Calculated properties

r2SCAN+rVV10 gives a bilayer of GaSe-type Ga2SSe (Se-Ga-Ga-S from the bottom) on SnS2 sliding from AbC AccA to AbC BaaB stacking (sites lettered from the bottom, anions in capitals, strained to a common lattice) (remark: not checked against measurements; the shear stress is rough) an ideal interlayer shear strength for sliding from AbC AccA stacking of 314 MPa.
LDA predicts that a bilayer of HfSSe (S-Hf-Se from the bottom) on ZrS2 sliding from AbC AbC to AbC BcA stacking (sites lettered from the bottom, anions in capitals, strained to a common lattice) (remark: not checked against measurements) has a peak sliding shear stress from the AbC AbC stacking configuration of 566 MPa.
r2SCAN+rVV10 gives a bilayer of H-MoSeTe (Se-Mo-Te from the bottom) on H-MoSeTe (Te-Mo-Se from the bottom) sliding from AbA BaB to AbA CbC stacking (anion positions in capital letters, lowest atomic plane first) (remark: not checked against measurements) a maximum interlayer shear stress for sliding out of AbA BaB stacking of 453 MPa.
LDA predicts that a bilayer of GaSe-type Ga2SSe (Se-Ga-Ga-S from the bottom) on HfS2 sliding from AbC AbbA to AbC BccB stacking (sites labeled bottom to top, uppercase for anions and lowercase for cations, strained to the same lattice parameter) (remark: not checked against measurements) has a peak interlayer shear stress (out of AbC AbbA stacking) of 418 MPa.
LDA gives a bilayer of GaSe-type GaInSe2 (Se-In-Ga-Se from the bottom) on SnSe2 sliding from AbC AbbA to AbC BccB stacking (sites labeled bottom to top, uppercase for anions and lowercase for cations, strained to the same lattice parameter) (remark: not checked against measurements) a peak interlayer shear stress (out of AbC AbbA stacking) of 430 MPa.
r2SCAN+rVV10 gives parallel two-layer GaSe with the top layer sliding from BccB to CaaC over an AbbA bottom layer (with +2% biaxial strain applied, stacking notation starts at the bottom, capitals mark anions) (remark: not checked against measurements; the shear stress is rough) an interlayer shear strength of 280 MPa.
optB86b-vdW predicts that R-stacked bilayer WS₂ sliding from the AbA BcB to the AbA CaC configuration (with -2% biaxial strain applied, stacking notation starts at the bottom, capitals mark anions) (remark: not checked against measurements) has an interlayer shear strength of 451 MPa.
r2SCAN+rVV10 predicts that a WSSe homobilayer with atomic sequence S-W-Se-Se-W-S from the bottom, on the sliding pathway from AbA BcB to AbA CaC (P = 4 GPa along the layer normal, ABC notation starting at the bottom, uppercase for anion sites) (remark: not checked against measurements) has an interlayer shear strength of 1001 MPa, a C11 component of the monolayer's 2D stiffness tensor of 145.4 N/m and a C12 component of the monolayer's 2D stiffness tensor of 30.0 N/m.
LDA predicts that a PtSSe/ZrS₂ van der Waals bilayer sliding from AbC AbC to AbC BcA stacking, upper PtSSe layer with Se facing ZrS₂, S facing vacuum and Pt in between (sites labeled bottom to top, uppercase for anions and lowercase for cations, strained to the same lattice parameter) (remark: not checked against measurements) has a peak sliding shear stress from the AbC AbC stacking configuration of 774 MPa.
r2SCAN+rVV10 predicts that an antiparallel bilayer of CdI2-type ZnCl2 on GaS sliding from AbbA BaC to AbbA CbA stacking (sites lettered from the bottom, anions in capitals, strained to a common lattice) (remark: not checked against measurements; the shear stress is rough) has a peak interlayer shear stress (out of AbbA BaC stacking) of 263 MPa.
LDA predicts that a bilayer of H-WSeTe (Se-W-Te from the bottom) sliding from AbA BaB to AbA CbC stacking (anion positions in capital letters, lowest atomic plane first) (remark: not checked against measurements) has a maximum interlayer shear stress for sliding out of AbA BaB stacking of 947 MPa.